CdTe model cluster Cd(OH)(H₂O)₂-TeH at the first transition state of its cadmium–tellurium bond cleavage by HCl in aqueous medium, 3 further explicit waters, etchant at 1 mol/L, its parts already together, a path on which the metal first binds the new group; at this point: Cd-Cl forms by B3LYP-D4/C-PCM => Cd–Te(leaving group) distance 2.782 Å, imaginary frequency (absolute value) 68 cm⁻¹, length of the forming Cd–Cl bond 3.013 Å, angle of the bond being formed to the leaving-group bond 165 °